Calculated properties

r2SCAN run on RbEu(SeO4)2 (C2/m) finished: electron density-of-states effective mass = 9.4 m_e, Nc at room temperature = 7.2e+20 cm^-3, splitting between the lowest CB and the next like-spin CB = 3.79 eV, energy separation to the opposite-spin conduction band minimum = 3.84 eV, effective mass of a hole (m*h) = 11 m_e, hole density-of-states effective mass = 6.4 m_e
r2SCAN+rVV10 run on full-Heusler TlNa2Sb finished: electron density-of-states effective mass = 0.40 m_e, Nc at room temperature = 6.4e+18 cm^-3, gap to the next-higher conduction band = 0.51 eV, effective mass of a hole (m*h) = 0.28 m_e, hole density-of-states effective mass = 3.4 m_e, effective DOS Nv (T = 300 K) = 1.6e+20 cm^-3
r2SCAN run on chalcopyrite-type BeSiP2 finished: electron density-of-states effective mass = 1.1 m_e, Nc at room temperature = 3.1e+19 cm^-3, gap to the next-higher conduction band = 0.00 eV, effective mass of a hole (m*h) = 0.43 m_e, hole density-of-states effective mass = 1.5 m_e, effective DOS Nv (T = 300 K) = 4.5e+19 cm^-3
r2SCAN+rVV10 run on RbHgF (P4/nmm) finished: electron density-of-states effective mass = 1.1 m_e, Nc at room temperature = 2.7e+19 cm^-3, gap to the next-higher conduction band = 0.00 eV, effective mass of a hole (m*h) = 1.0 m_e, hole density-of-states effective mass = 2.9 m_e, effective DOS Nv (T = 300 K) = 1.3e+20 cm^-3
r2SCAN run on monoclinic UZnNaN3 (P21/m, monoclinic) finished: electron density-of-states effective mass = 8.1 m_e, Nc at room temperature = 5.8e+20 cm^-3, gap to the next-higher conduction band = 0.18 eV, effective mass of a hole (m*h) = 1.4 m_e, hole density-of-states effective mass = 2.6 m_e, effective DOS Nv (T = 300 K) = 1.1e+20 cm^-3
r2SCAN run on orthorhombic NpAgKS3 (Cmcm, orthorhombic) finished: electron density-of-states effective mass = 6.4 m_e, Nc at room temperature = 4.1e+20 cm^-3, splitting between the lowest CB and the next like-spin CB = 0.00 eV, energy separation to the opposite-spin conduction band minimum = 0.84 eV, effective mass of a hole (m*h) = 2.9 m_e, hole density-of-states effective mass = 4.6 m_e
r2SCAN run on MgSeO4 (Cmcm) finished: electron density-of-states effective mass = 0.53 m_e, Nc at room temperature = 9.6e+18 cm^-3, gap to the next-higher conduction band = 1.23 eV, effective mass of a hole (m*h) = 2.4 m_e, hole density-of-states effective mass = 3.2 m_e, effective DOS Nv (T = 300 K) = 1.4e+20 cm^-3
r2SCAN+rVV10 run on C6H12O4 (P2/c) finished: electron density-of-states effective mass = 25 m_e, Nc at room temperature = 3.2e+21 cm^-3, gap to the next-higher conduction band = 0.00 eV, effective mass of a hole (m*h) = 18 m_e, hole density-of-states effective mass = 16 m_e, effective DOS Nv (T = 300 K) = 1.7e+21 cm^-3
r2SCAN run on AlV3O9 (C2/c) finished: electron density-of-states effective mass = 5.1 m_e, Nc at room temperature = 2.9e+20 cm^-3, gap to the next-higher conduction band = 0.04 eV, effective mass of a hole (m*h) = 7.0 m_e, hole density-of-states effective mass = 10 m_e, effective DOS Nv (T = 300 K) = 8e+20 cm^-3
r2SCAN+rVV10 run on rhombohedral PaRbAs2 (R-3m, rhombohedral) finished: electron density-of-states effective mass = 13 m_e, Nc at room temperature = 1.2e+21 cm^-3, gap to the next-higher conduction band = 0.11 eV, effective mass of a hole (m*h) = 1.7 m_e, hole density-of-states effective mass = 10 m_e, effective DOS Nv (T = 300 K) = 7.9e+20 cm^-3
r2SCAN+rVV10 run on orthorhombic C14H14MnN4O4 (Iba2, orthorhombic) finished: electron density-of-states effective mass = 5.7 m_e, Nc at room temperature = 3.4e+20 cm^-3, splitting between the lowest CB and the next like-spin CB = 0.03 eV, hole density-of-states effective mass = 15 m_e, effective DOS Nv (T = 300 K) = 1.5e+21 cm^-3, energy separation to the next valence band of the same spin = 0.23 eV
r2SCAN+U run on trigonal WIn2O4 (P-3m1, trigonal) finished: electron density-of-states effective mass = 4.8 m_e, Nc at room temperature = 2.6e+20 cm^-3, gap to the next-higher conduction band = 0.32 eV, effective mass of a hole (m*h) = 0.95 m_e, hole density-of-states effective mass = 0.92 m_e, effective DOS Nv (T = 300 K) = 2.2e+19 cm^-3
r2SCAN+rVV10 run on triclinic C44H24N4 (P-1, triclinic) finished: electron density-of-states effective mass = 3.3 m_e, Nc at room temperature = 1.5e+20 cm^-3, gap to the next-higher conduction band = 1.95 eV, effective mass of a hole (m*h) = 11 m_e, hole density-of-states effective mass = 6.9 m_e, effective DOS Nv (T = 300 K) = 4.5e+20 cm^-3
r2SCAN+rVV10 run on cubic K3SbTe4 (I-43m, cubic) finished: electron density-of-states effective mass = 0.42 m_e, Nc at room temperature = 6.7e+18 cm^-3, gap to the next-higher conduction band = 2.30 eV, effective mass of a hole (m*h) = 1.2 m_e, hole density-of-states effective mass = 2.4 m_e, effective DOS Nv (T = 300 K) = 9.3e+19 cm^-3
r2SCAN+U+rVV10 run on monoclinic TiCs3Cl6 (C2/c, monoclinic) finished: electron density-of-states effective mass = 8.1 m_e, Nc at room temperature = 5.8e+20 cm^-3, splitting between the lowest CB and the next like-spin CB = 0.00 eV, energy separation to the opposite-spin conduction band minimum = 0.61 eV, effective mass of a hole (m*h) = 38 m_e, hole density-of-states effective mass = 7.6 m_e
r2SCAN run on hexagonal ZnCa2P2 (P63/mmc, hexagonal) finished: electron density-of-states effective mass = 1.4 m_e, Nc at room temperature = 4e+19 cm^-3, gap to the next-higher conduction band = 0.01 eV, effective mass of a hole (m*h) = 0.98 m_e, hole density-of-states effective mass = 1.4 m_e, effective DOS Nv (T = 300 K) = 4.4e+19 cm^-3